Computed values

Compound  System  Theory  Remark  Initial-state Hf 4f BE shift vs. pristine bulk (one atom at 1.9 Å from the defect center, lower-valued of 2 distinct environments there) [eV]  Initial-state Hf 4f core-level shift (CLS, binding-energy scale) from pristine bulk for one atom in the shell 1.9 Å from the defect center, higher in value of the shell's 2 site classes [eV]  Hf 4f binding energy shift relative to defect-free bulk in the initial-state approximation (single atom 2.7 Å from the defect centre) [eV]  Hf 4f binding energy shift relative to defect-free bulk in the initial-state approximation (single atom 3.1 Å from the defect centre) [eV]  Hf 4f binding energy shift relative to defect-free bulk in the initial-state approximation (single atom 3.3 Å from the defect centre) [eV]  Hf 4f binding energy shift relative to defect-free bulk in the initial-state approximation (single atom 5.0 Å from the defect centre) [eV]
monoclinic HfO2  C-vacancy pair (C(O)–V(O)), charge 0, on the O site with 3 Hf at 2.04 to 2.14 Å and the O site with 4 Hf at 2.14 to 2.25 Å  DFT-r2SCAN  such values missed their lab check, which had only other elements; the frozen core may make Hf's shifts 10 to 20% too large  -0.75  -0.62  -0.38  -0.23  0.29  0.26